Calculated properties

## MnSiSb2 (P3m1), (11-20) surface, 4.0 Å film
GGA-PBEsol results
γ_surf: 0.6 J/m2

## 2H-aluminum monophosphide (10-10) surface, 6.7-Å-thick slab
MACE-MPA-0 (machine-learned potential) results
γ_surf: 0.7 J/m2

## C1b MnPtSb (110) surface, 4.4-Å-thick slab
r²SCAN results
remark: doubtful: it includes the strain energy of another functional's geometry
γ_surf: 1.1 J/m2

## In3P2As (Imm2), (010) surface, 12.6 Å film
r²SCAN results
γ_surf: 0.7 J/m2

## Ag (Fm-3m), (001) surface, 12.4 Å film
LDA results
remark: doubtful: it includes the strain energy of another functional's geometry
γ_surf: 1.3 J/m2
expt.: Ag (Fm-3m): mean surface energy 1.14 J/m²

## Ag2ClBr (11-20) surface (R-3m), 6.1-Å-thick slab
GGA-PBE results
γ_surf: 0.3 J/m2

## delta-hafnium(III) nitride (001) surface, 6.8-Å-thick slab
PBE+rVV10L results
remark: doubtful: it includes the strain energy of another functional's geometry
γ_surf: 1.8 J/m2

## HfNb3N4 (Imm2), (100) surface, 4.5 Å film
r²SCAN results
remark: doubtful: it includes the strain energy of another functional's geometry
γ_surf: 2.6 J/m2

## HfWO4 (Pmn21), (100) surface, 7.6 Å film
r²SCAN results
remark: doubtful: it includes the strain energy of another functional's geometry
γ_surf: 1.5 J/m2

## wurtzite CdS (P63mc), (10-10) surface, 10.9 Å film
revPBE results
remark: doubtful: it includes the strain energy of another functional's geometry
γ_surf: 0.3 J/m2

## LiAlPI (11-20) surface (R3m), 4.2-Å-thick slab
GGA-PBE results
remark: doubtful: the cells may differ in a second way, such as a distortion that only some of them made, so their differences needn't come from the stated change
γ_surf: -0.3 J/m2

## KCaCO3F (11-20) surface (P-6m2), 10.3-Å-thick slab
WC results
remark: doubtful: it includes the strain energy of another functional's geometry
γ_surf: 0.5 J/m2

## lanthanum aluminium oxide (LaAlO3) (I4/mcm), (100) slab, 10.8-Å-thick slab
SevenNet-0 (machine-learned potential) results
γ_surf: 1.2 J/m2

## iron germanide (Fe3Ge) (Pm-3m), (111) slab, 4.1-Å-thick slab
GGA-PBEsol results
γ_surf: 1.9 J/m2

## anti-CdI2-type dititanium monoxide (10-10) surface, 12.9-Å-thick slab
LDA results
remark: doubtful: it includes the strain energy of another functional's geometry
γ_surf: 3.0 J/m2

## SrGaSiH (11-20) surface (P3m1), 4.2-Å-thick slab
GGA-PBE results
γ_surf: 0.8 J/m2

## barium strontium rhodium germanide (BaSrRh4Ge4) (C2/m), (010) slab, 6.3-Å-thick slab
GGA-PBE results
remark: doubtful: it includes the strain energy of another functional's geometry
γ_surf: 1.1 J/m2

## AuAg (R-3m), (11-20) surface, 8.6 Å film
EAM (force field) results
γ_surf: 1.1 J/m2

## antifluorite dilithium selenide (111) surface (Fm-3m), 3.4-Å-thick slab
PBE+D3 results
γ_surf: 0.5 J/m2

## HfZrO4 (Pc), (010) surface, 15.1 Å film
SCAN results
remark: doubtful: it includes the strain energy of another functional's geometry
γ_surf: 2.1 J/m2

## Zn2SeTe (P3m1), (11-20) surface, 6.2 Å film
LDA results
remark: doubtful: it includes the strain energy of another functional's geometry
γ_surf: 0.5 J/m2

## yttrium orthoniobate (YNbO4) (P21), (100) slab, 10.2-Å-thick slab
SevenNet-l3i5 (machine-learned potential) results
γ_surf: 0.9 J/m2

## intermetallic PdCuSn2 (010) surface (Pnnm), 3.5-Å-thick slab
GGA-PBEsol results
γ_surf: 0.9 J/m2

## C54 titanium disilicide (010) surface, 12.3-Å-thick slab
GGA-PBE results
remark: doubtful: it includes the strain energy of another functional's geometry
γ_surf: 1.9 J/m2

## Ta2O5 (Pmmn), (010) surface, 6.6 Å film
revTPSS results
remark: doubtful: it includes the strain energy of another functional's geometry
γ_surf: 0.8 J/m2

## intermetallic FeCo2Pt (010) surface (C2/m), 6.4-Å-thick slab
LDA results
γ_surf: 2.8 J/m2

## ZrSiN2F2 (010) surface (Fdd2), 9.8-Å-thick slab
SevenNet-l3i5 (machine-learned potential) results
γ_surf: 0.9 J/m2

## scandium gallium nitride (Sc5GaN6) (C2/m), (100) slab, 13.5-Å-thick slab
GGA-PBE results
γ_surf: 1.1 J/m2

## intermetallic AuPt (110) surface (P4/mmm), 7.9-Å-thick slab
GGA-PBE results
remark: doubtful: it includes the strain energy of another functional's geometry
γ_surf: 1.2 J/m2

## TiO (P-62m), (10-10) surface, 15.6 Å film
LDA results
γ_surf: 2.4 J/m2

## tungsten molybdenum silicide (W2MoSi6) (C222), (001) slab, 19.9-Å-thick slab
GGA-PBE results
γ_surf: 2.0 J/m2

## intermetallic NiCu (11-20) surface (P-6m2), 7.4-Å-thick slab
PET-OMat-S (machine-learned potential) results
γ_surf: 2.1 J/m2